Simulation summary

| compound | theory | minimum Ag–Ag separation [angstrom] |
|---|---|---|
| Σ5 (210)[001] symmetric tilt CSL boundary in Ag (fcc) | DFT (r2SCAN) | 2.69 |